Calculated properties

DFT-r2SCAN run on a-Si₀.₇₇Mg₀.₁₄Sr₀.₀₉O₁.₇₇ (remark: a learned potential made the glass) finished: static dielectric constant = 5.62
r²SCAN with HSE06's shift run on amorphous Ge27Te39Se34 (remark: a learned potential made the glass; this method failed a lab check: Tauc gap, between like materials) finished: calculated Tauc gap = 0.998 eV
DFT-r2SCAN run on a-Ti₀.₈₈Ta₀.₁₂O₂.₀₆ (remark: a learned potential made the glass) finished: static dielectric constant = 29.9
r²SCAN with HSE06's shift run on a-Ge₀.₂₈As₀.₂₃Te₀.₁₄Se₀.₃₅ (remark: a learned potential made the glass) finished: refractive index at 1550 nm = 3.413
r²SCAN with HSE06's shift run on amorphous aluminum calcium zirconium silicon oxynitride (Ca/(Al+Ca+Zr+Si) = 0.17, Zr/(Al+Ca+Zr+Si) = 0.12, Si/(Al+Ca+Zr+Si) = 0.08, N/(N+O) = 0.4) (remark: a learned potential made the glass) finished: calculated Tauc gap = 4.18 eV, refractive index at 633 nm = 1.947
r²SCAN with HSE06's shift run on a-Zn₀.₆₅Al₀.₁₄Si₀.₁₃Sn₀.₀₈O₁.₂₈ (remark: a learned potential made the glass) finished: refractive index at 633 nm = 1.873
DFT-r2SCAN run on melt-quenched amorphous Sn0.58In0.24Mg0.18Ox (remark: a learned potential made the glass) finished: static dielectric constant = 15.7
r²SCAN+rVV10 run on a-La₀.₆Hf₀.₄O₁.₇ (remark: a learned potential made the glass) finished: density = 7.320 g/cm³, Young's modulus = 92.4 GPa, mean coordination of the cations = 6.42, mean bond length = 2.340 Å, formation energy = -3.74 eV/atom
r²SCAN with HSE06's shift run on a-Ti₀.₅Hf₀.₃₃Al₀.₁₇O₁.₉₁₅ (remark: a learned potential made the glass) finished: calculated Tauc gap = 4.12 eV, refractive index at 633 nm = 2.219
DFT-r2SCAN run on a-Hf₀.₇₉Ba₀.₂₁O₁.₇₉ (remark: a learned potential made the glass) finished: static dielectric constant = 17.4
r²SCAN with HSE06's shift run on a-Ge₀.₃₆As₀.₁₆Te₀.₃₁Se₀.₁₇ (remark: a learned potential made the glass; this method failed a lab check: Tauc gap, between like materials) finished: calculated Tauc gap = 0.731 eV
r²SCAN+rVV10 run on a-Al₀.₅₇B₀.₄₃O₁.₅ (remark: a learned potential made the glass) finished: density = 2.640 g/cm³, Young's modulus = 101 GPa, mean coordination of the cations = 3.95, mean bond length = 1.669 Å, formation energy = -2.90 eV/atom
r²SCAN with HSE06's shift run on amorphous Hf88Nb12 oxide (remark: a learned potential made the glass) finished: calculated Tauc gap = 4.49 eV, refractive index at 633 nm = 2.131
r²SCAN+D3 run on a-Ge₀.₁₁₅As₀.₃₇Sb₀.₁Se₀.₄₁₅ (remark: a learned potential made the glass) finished: formation energy = -0.0452 eV/atom
DFT-r2SCAN run on Fe₀.₅₈Co₀.₁₈B₀.₂₄ amorphous alloy (remark: a learned potential made the glass) finished: density = 7.477 g/cm³, mean coordination = 12.1, mean bond length = 2.436 Å, formation energy = -0.00940 eV/atom
DFT-r2SCAN run on a-Ti₀.₄₂Te₀.₅₈O₂ (remark: a learned potential made the glass) finished: static dielectric constant = 23.1
r²SCAN with HSE06's shift run on a-Ge₀.₂₃As₀.₃₅Se₀.₄₂ (remark: a learned potential made the glass; this method failed a lab check: Tauc gap, between like materials) finished: calculated Tauc gap = 1.11 eV
DFT-r2SCAN run on Co₀.₇₄B₀.₀₉P₀.₁₇ amorphous alloy (remark: a learned potential made the glass) finished: density = 7.955 g/cm³, mean coordination = 11.7, mean bond length = 2.430 Å, formation energy = -0.0968 eV/atom
r²SCAN with HSE06's shift run on amorphous As24Ge21Te30Se25 (remark: a learned potential made the glass) finished: refractive index at 1550 nm = 3.645
r²SCAN with HSE06's shift run on a-Ti₀.₄₈Ta₀.₂₅Ge₀.₂Nb₀.₀₇O₂.₁₆ (remark: a learned potential made the glass) finished: calculated Tauc gap = 4.40 eV, refractive index at 633 nm = 2.152
DFT-r2SCAN run on amorphous aluminum yttrium strontium oxynitride (Y/(Al+Y+Sr) = 0.36, Sr/(Al+Y+Sr) = 0.1, N/(N+O) = 0.2) (remark: a learned potential made the glass) finished: static dielectric constant = 12.9
r²SCAN+rVV10 run on a-Ge₀.₀₅Si₀.₂₃Te₀.₇₂ (remark: a learned potential made the glass) finished: density = 4.725 g/cm³, Young's modulus = 17.9 GPa, mean coordination = 2.62, mean bond length = 2.601 Å, formation energy = 0.0376 eV/atom
r²SCAN with HSE06's shift run on a-Ge₀.₁₇Si₀.₂₉Te₀.₅₄ (remark: a learned potential made the glass) finished: refractive index at 1550 nm = 3.438
r²SCAN with HSE06's shift run on amorphous silicon boron oxynitride (B/(Si+B) = 0.05, N/(N+O) = 0.54) (remark: a learned potential made the glass) finished: calculated Tauc gap = 4.90 eV, refractive index at 633 nm = 1.806